{"formula": "Br8 K1 Li2 Pa1", "sg": "C2/m", "xc": "r2SCAN+rVV10 shifted to the HSE06 gap", "index of refraction for b-polarized light (589 nm)": 1.88, "principal index of refraction at λ = 589 nm with vibration direction 10° from c": 1.88, "n (λ = 589 nm, E nearly ⊥ bc)": 1.90}
{"formula": "Na2SrTa2O7", "sg": "I4/mmm", "xc": "r2SCAN meta-GGA", "ΔE(VB1–VB2) [eV]": 0.00}
{"formula": "RhNbO4", "sg": "Cmmm", "xc": "HSE06 hybrid DFT", "calculated lowest direct bandgap [eV]": 0.77, "calculated energy gap including spin-orbit interaction [eV]": 0.82, "calculated smallest direct gap including spin–orbit coupling (SOC) [eV]": 0.82}
{"formula": "VIr5", "sg": "Cmmm", "xc": "r2SCAN meta-GGA", "color coordinate L*": 87, "a* (CIELAB colour)": 1, "b* coordinate in CIELAB colour space": -1, "C*_ab": 1}
{"formula": "Bi2MgO5", "sg": "Cmcm", "xc": "r2SCAN meta-GGA", "reflectivity (450 nm) [%]": 15, "reflectivity (550 nm) [%]": 13, "reflectivity (633 nm) [%]": 15, "reflectivity (650 nm) [%]": 25}
{"formula": "Ba2 Bi1 Cs1 O5", "sg": "Immm", "xc": "HSE06 hybrid DFT", "calculated lowest direct bandgap [eV]": 2.94, "calculated energy gap including spin-orbit interaction [eV]": 2.84, "calculated smallest direct gap including spin–orbit coupling (SOC) [eV]": 2.98}
{"formula": "Er5 Tl3", "sg": "P6_3/mcm", "xc": "r2SCAN meta-GGA", "volume-normalised absorption cross-section of a small spherical particle in water over 400–700 nm [μm²/μm³]": 21, "volume-normalised absorption cross-section of a small spherical particle in water over 700–1350 nm [μm²/μm³]": 5.6}
{"formula": "1H-CaAlSi", "xc": "r2SCAN meta-GGA", "remark": "metallic, and in good metals electrons carry most of the heat", "Wiedemann–Franz estimate of κ_e at T = 300 K [W/m·K]": 16, "ratio of bulk modulus to shear modulus": 1.40, "speed of sound (longitudinal) [km/s]": 7.09, "transverse sound velocity [km/s]": 4.29, "v_m [km/s]": 4.74, "Debye temp. [K]": 501, "κ_L,min [W/m·K]": 1.1}